Computed values

BaSe3 in Pc by r2SCAN+rVV10 shifted to the HSE06 gap => refractive index (589 nm, nearly ⊥ ab plane) 2.63, refractive index for 589 nm light polarised parallel to the b-axis 2.66, index of refraction at 589 nm along a principal axis tilted 4° from a 3.43
Ca2NbN3 in C2/c by r2SCAN shifted to the HSE06 gap => refractive index for 589 nm light polarised parallel to the b-axis 2.69, refractive index at 589 nm normal to the bc plane 2.85, n (E ∥ c, λ = 589 nm) 3.80
C12H8AgN3O3S in P-1 by r2SCAN+rVV10 shifted to the HSE06 gap => index of refraction at 589 nm along a principal axis tilted 38° from a 1.69, refractive index at 589 nm at 20° to the c axis 2.05, index of refraction at 589 nm along a principal axis tilted 52° from a 2.26
Ca2LuRuO6 in P21/c by r2SCAN shifted to the HSE06 gap => index of refraction at 589 nm approximately perpendicular to the bc-plane 2.39, refractive index for 589 nm light polarised parallel to the b-axis 2.43, refractive index at 589 nm at 9° to the c axis 2.45
C10H10Cl2Cr2N2O6 in P21/c by r2SCAN+rVV10 shifted to the HSE06 gap => index of refraction at 589 nm along a principal axis tilted 51° from a 1.83, refractive index for 589 nm light polarised parallel to the b-axis 2.05, refractive index at 589 nm at 31° to the c axis 2.05
ZnIn2Se4 in P-42m by r2SCAN+rVV10 shifted to the HSE06 gap => refractive index perpendicular to the c axis at 589 nm 2.88, n (E ∥ c, λ = 589 nm) 3.02
NaNi(SO4)F·2H2O in P21/m by r2SCAN+U shifted to the HSE06 gap => index of refraction at 589 nm along a principal axis tilted 36° from a 1.56, refractive index for 589 nm light polarised parallel to the b-axis 1.57, refractive index at 589 nm at 12° to the c axis 1.58
Mg2SnO4 in Pbam by r2SCAN shifted to the HSE06 gap => a-axis refractive index at 589 nm 1.77, refractive index for 589 nm light polarised parallel to the b-axis 1.82, n (E ∥ c, λ = 589 nm) 1.82
Rb2La2PuO6 in C2/m by r2SCAN shifted to the HSE06 gap => refractive index (589 nm, nearly ⊥ ab plane) 1.72, refractive index for 589 nm light polarised parallel to the b-axis 1.87, index of refraction at 589 nm along a principal axis tilted 6° from a 1.87
EuCl2·2H2O in C2/c by r2SCAN+rVV10 shifted to the HSE06 gap => index of refraction at 589 nm along a principal axis tilted 14° from a 1.69, refractive index for 589 nm light polarised parallel to the b-axis 1.70, refractive index at 589 nm at 30° to the c axis 1.74
La2SiO5 in P21/c by r2SCAN shifted to the HSE06 gap => index of refraction at 589 nm along a principal axis tilted 25° from a 1.87, refractive index at 589 nm at 26° to the c axis 1.88, refractive index for 589 nm light polarised parallel to the b-axis 1.91; vs lab value: refractive index = 1.875 (at 589 nm, greatest principal value)
Ba4In2Te2Se5 in P4/mbm by r2SCAN+rVV10 shifted to the HSE06 gap => refractive index perpendicular to the c axis at 589 nm 2.67, n (E ∥ c, λ = 589 nm) 2.80
C15H16AlN3O in P-1 by r2SCAN+rVV10 shifted to the HSE06 gap => index of refraction at 589 nm along a principal axis tilted 20° from a 1.57, refractive index at 589 nm normal to the ac plane 1.98, refractive index at 589 nm at 12° to the c axis 2.29
Sr2RhO3 in Immm by r2SCAN shifted to the HSE06 gap => a-axis refractive index at 589 nm 2.04, refractive index for 589 nm light polarised parallel to the b-axis 1.60, n (E ∥ c, λ = 589 nm) 2.31
RhPSe in Pbca by r2SCAN shifted to the HSE06 gap => a-axis refractive index at 589 nm 5.15, refractive index for 589 nm light polarised parallel to the b-axis 5.36, n (E ∥ c, λ = 589 nm) 5.45
K3Er2TmO6 in C2/m by r2SCAN shifted to the HSE06 gap => n(589 nm, E ⊥ ab) 1.78, a-axis refractive index at 589 nm 1.85, refractive index for 589 nm light polarised parallel to the b-axis 1.85
BaInAlTe4 in P4/nbm by r2SCAN+rVV10 shifted to the HSE06 gap => refractive index perpendicular to the c axis at 589 nm 2.87, n (E ∥ c, λ = 589 nm) 3.25
NaCuF4 in P21/c by r2SCAN shifted to the HSE06 gap => refractive index at 589 nm at 32° to the c axis 1.52, refractive index for 589 nm light polarised parallel to the b-axis 1.80, index of refraction at 589 nm along a principal axis tilted 46° from a 1.80
NH4Sn(SO4)F in P21/c by r2SCAN+rVV10 shifted to the HSE06 gap => refractive index for 589 nm light polarised parallel to the b-axis 1.67, refractive index at 589 nm at 8° to the c axis 1.72, index of refraction at 589 nm approximately perpendicular to the bc-plane 1.73
LaNpO2S in P3m1 by r2SCAN shifted to the HSE06 gap => refractive index perpendicular to the c axis at 589 nm 3.00, n (E ∥ c, λ = 589 nm) 2.77
CsPbMn2Cl8 in P-3 by r2SCAN+U+rVV10 shifted to the HSE06 gap => refractive index perpendicular to the c axis at 589 nm 1.65, n (E ∥ c, λ = 589 nm) 1.94
CsCeZn2Br8 in R-3 by r2SCAN+U shifted to the HSE06 gap => refractive index perpendicular to the c axis at 589 nm 1.76, n (E ∥ c, λ = 589 nm) 1.78
LiCuSe in Pnma by r2SCAN shifted to the HSE06 gap => a-axis refractive index at 589 nm 3.03, refractive index for 589 nm light polarised parallel to the b-axis 3.01, n (E ∥ c, λ = 589 nm) 3.16
CoPaUS4 in P-1 by r2SCAN shifted to the HSE06 gap => refractive index at 589 nm at 21° to the c axis 2.41, n(589 nm) at 42° from the b axis 3.00, index of refraction at 589 nm along a principal axis tilted 19° from a 3.19